CsPdO6Br [P312] (on the lattice of CsPdO6I) was studied in HSE, where its theoretical band gap equals 2.86 eV. Within SCAN, Ba4Ge2SeS7 [P1] is found to have a theoretical band gap of 2.61 eV. Ca4Pd [Pm-3m] was studied in HISS, where its theoretical band gap equals 0.00 eV. Within r2SCAN+rVV10, Li5HF4 [R-3m] (+2% biaxial strain in the (0001) plane) is found to have a theoretical band gap of 5.90 eV. Within GGA-PBEsol, antifluorite Li2O ((110) biaxial strain, ε∥ = -4.5%, ε⊥ = 0) is found to have a theoretical band gap of 4.90 eV. Experimentally, unstrained Li2O (Fm-3m) has a band gap of 8.0 eV (single crystal). Al3BN2P2 [Cm] (same cell size and shape as Al3BN2As2) was studied in HSE, where its theoretical band gap equals 1.21 eV. Within HSE, L12 TaRh3 (uniaxial strain ∥ [001]: +1.2%) is found to have a theoretical band gap of 0.00 eV. Within mTASK, InAsO4 [Cmcm] (same cell size and shape as InVO4) is found to have a theoretical band gap of 3.17 eV. Within HISS, MgZn3S2SeTe [Pm] is found to have a theoretical band gap of 2.18 eV. CdZn2In2O6 [R3m] was studied in DSH, where its theoretical band gap equals 2.99 eV. Within rVV10, 4Hb-TaS2 (-0.5% biaxial strain parallel to (0001)) is found to have a theoretical band gap of 0.00 eV. Within HSE, Zn3Cd2In2S8 [F222] is found to have a theoretical band gap of 2.33 eV.